Computed values

1. BaSr2CaSe4 (P2/m): DFT-PBEsol (remark: without LO-TO splitting) highest Γ-point phonon frequency 187 cm⁻¹
2. AuGaTe2 (I-42d), on the lattice of AgGaTe2: PET-MAD-S 1.6 (machine-learned potential) (remark: without LO-TO splitting) highest Γ-point phonon frequency 189 cm⁻¹
3. TaVB4 (tantalum vanadium boride) (Immm): DFT-PBEsol (remark: without LO-TO splitting) highest Γ-point phonon frequency 886 cm⁻¹
4. CdGe2O5 (C2/c): DFT-HSE06 (remark: without LO-TO splitting) highest Γ-point phonon frequency 889 cm⁻¹
5. AlIn4PAs4 (R3m), uniaxially strained by -3% along [11-20], zero transverse strain: DFT-HSE06 (remark: without LO-TO splitting) highest Γ-point phonon frequency 374 cm⁻¹
6. intermetallic NbPt3 (Pm-3m), +0.5% (001) biaxial strain: CHGNet 0.3.0 (machine-learned potential) (remark: without LO-TO splitting) highest Γ-point phonon frequency 108 cm⁻¹
7. intermetallic NiCu8 (I4/mmm): GFN1-xTB (tight binding) (remark: without LO-TO splitting) highest Γ-point phonon frequency 144 cm⁻¹
8. PbSi3CGe3 (Pmm2): DFT-HSE06 (remark: without LO-TO splitting) highest Γ-point phonon frequency 763 cm⁻¹
9. BaSr3O4 (Pm-3m), at 8 GPa: DFT-PBEsol (remark: without LO-TO splitting) highest Γ-point phonon frequency 322 cm⁻¹
10. tetragonal diplatinum silicide, under +3.6% shear between [110] and [001]: MACE-MPA-0 (machine-learned potential) (remark: doubtful; without LO-TO splitting) highest Γ-point phonon frequency 323 cm⁻¹
11. Hf2Ge (hafnium germanide) (I4/mcm), -1% axial strain in the [110] direction: PET-MAD-S 1.6 (machine-learned potential) (remark: without LO-TO splitting) highest Γ-point phonon frequency 234 cm⁻¹
12. BaPtZnGe2 (barium platinum zinc germanide) (I-4m2): DFT-HSE06 (remark: without LO-TO splitting) highest Γ-point phonon frequency 197 cm⁻¹